At the WC level, the (100) surface of GeHfO4 (Cmmm, orthorhombic) (9.8 Å film) (remark: doubtful: it includes the strain energy of another functional's geometry) shows a surface energy per unit area of 1.1 J/m2.
At the GGA-PBE level, the (010) surface of ZrS2 (P21/c, monoclinic) (12.7 Å film) (remark: doubtful: it includes the strain energy of another functional's geometry) shows a surface energy per unit area of 0.9 J/m2.
At the PBE+D3 level, the (0001) surface of alpha-quartz SiO2 (P3121, trigonal) (5.4 Å film) shows a surface energy per unit area of 2.5 J/m2. Experiment gives SiO2 (quartz, P3121) a mean surface energy of 0.78 J/m² (powder).
According to RPBE, the (001) surface of ReSTe (F-43m) (5.1 Å film) (remark: doubtful: it includes the strain energy of another functional's geometry) has a surface energy per unit area of 0.4 J/m2.
According to GGA-PBEsol, the (110) surface of Hf3CN2 (I4/mmm, tetragonal) (11.4 Å film) (remark: doubtful: it includes the strain energy of another functional's geometry) has a surface energy per unit area of 1.9 J/m2.
According to GGA-PBEsol, the (11-20) surface of Pb5S3Te2 (R-3m) (8.6 Å film) has a surface energy per unit area of 0.3 J/m2.
According to SevenNet-0 (machine-learned potential), the (110) surface of bcc Fe (Im-3m, cubic) (11.8 Å film) has a surface energy per unit area of 1.3 J/m2. In experiments on Fe (Im-3m), the mean surface energy is 1.95 J/m².
At the optB86b-vdW level, the (010) surface of Ni2GeSi (P21/m, monoclinic) (6.8 Å film) (remark: doubtful: it includes the strain energy of another functional's geometry) shows a surface energy per unit area of 1.9 J/m2.
According to r²SCAN, the (010) surface of YScN2 (C2/m, monoclinic) (8.3 Å film) has a surface energy per unit area of 2.6 J/m2.
According to GGA-PBEsol, the (001) surface of tetragonal WSi2 (7.8 Å film) has a surface energy per unit area of 2.8 J/m2.
According to rev-vdW-DF2, the (11-20) surface of WC-type NbN (P-6m2, hexagonal) (5.8 Å film) (remark: doubtful: it includes the strain energy of another functional's geometry) has a surface energy per unit area of 3.3 J/m2.
According to AM05, the (101) surface of SrCo2As2 (I4/mmm, tetragonal) (7.5 Å film) has a surface energy per unit area of 1.1 J/m2.
According to LDA, the (010) surface of FeNiB2 (Amm2, orthorhombic) (5.6 Å film) has a surface energy per unit area of 3.5 J/m2.
At the rSCAN level, the (11-20) surface of NaYS2 (R-3m, rhombohedral) (5.9 Å film) (remark: doubtful: it includes the strain energy of another functional's geometry) shows a surface energy per unit area of 1.0 J/m2.
At the PET-OMat-S (machine-learned potential) level, the (0001) surface of Li3Al2 (R-3m, rhombohedral) (14.1 Å film) shows a surface energy per unit area of 1.8 J/m2.
According to GGA-PBEsol, the (100) surface of CaZrAl2Pb2 (I4mm) (8.5 Å film) (remark: doubtful: it includes the strain energy of another functional's geometry) has a surface energy per unit area of 1.0 J/m2.
According to GGA-PBEsol, the (001) surface of VO2(R) (7.0 Å film) has a surface energy per unit area of 1.4 J/m2.
At the r2SCAN+D3(BJ) level, the (010) surface of InSb (Pmmn) (12.2 Å film) (remark: doubtful: it includes the strain energy of another functional's geometry) shows a surface energy per unit area of 0.4 J/m2.
According to GGA-PBEsol, the (11-20) surface of SrAlGe (P-6m2, hexagonal) (8.6 Å film) has a surface energy per unit area of 0.9 J/m2.
According to GGA-PBE, the (11-20) surface of Sn5S2Se3 (R-3m, rhombohedral) (8.4 Å film) has a surface energy per unit area of 0.2 J/m2.
At the r²SCAN level, the (11-20) surface of HfNbW2C3 (R3m, rhombohedral) (4.7 Å film) (remark: doubtful: it includes the strain energy of another functional's geometry) shows a surface energy per unit area of 3.0 J/m2.
At the GGA-PBE level, the (001) surface of rock-salt ZrN (Fm-3m, cubic) (13.8 Å film) shows a surface energy per unit area of 1.4 J/m2.
At the GGA-PBEsol level, the (11-20) surface of Cd2PI (P3m1, trigonal) (8.7 Å film) shows a surface energy per unit area of 0.2 J/m2.
According to SevenNet-l3i5 (machine-learned potential), the (100) surface of ScYO3 (C2/m, monoclinic) (17.5 Å film) has a surface energy per unit area of 0.9 J/m2.